When plutonium trichloride (space group P63/m, No. 176) is calculated with WC, the net moment is 1.25 μB/atom.

When magnesiocoulsonite (MgV2O4) (uniaxially strained by +0.8% along [001]) is calculated with DFT-HSE06 (remark: not the ground state), the net moment is 0.57 μB/atom.

We ran vdW-DF-cx on CrIr3 (space group R-3m, No. 166) and found that its net moment is 0.28 μB/atom.

When cubic Laves phase YbCo2 is calculated with SOGGA (remark: 4f moments left out), the net moment is 0.58 μB/atom.

We ran DFT (LDA) on MgMn2O3 (space group Immm, No. 71) (in the MgCu2O3 lattice) and found that its net moment is 1.56 μB/atom.

When Ti2CoPb (space group F-43m, No. 216) (in the Ti2CoAl lattice) is calculated with DFT (LDA), the net moment is 0.68 μB/atom.

We ran DFT-r2SCAN on CoIr3Ni (space group Cm, No. 8) and found that its net moment is 0.56 μB/atom.

We ran DFT-PBEsol on Fe4Ir (space group I4/m, No. 87) (uniaxially strained by +2% along [110]) and found that its net moment is 2.05 μB/atom.

When VAu2 (space group Immm, No. 71) is calculated with DFT-HSE06 (remark: not the ground state; doubtful: it relaxed to a cell whose proportions differ from the given one's by over 8%), the net moment is 0.92 μB/atom.

We ran DFT-PBEsol on L10 IrMn (space group P4/mmm, No. 123) (uniaxially strained by +1.5% along [001]) and found that its net moment is 0.00 μB/atom.

When FeIn2 (space group Fmmm) is calculated with DFT-PBEsol (remark: not the ground state), the net moment is 0.00 μB/atom.

When HfAgNiCu (space group Pmmm, No. 47) (in the HfRhNiCu lattice) is calculated with DFT (LDA), the net moment is 0.00 μB/atom.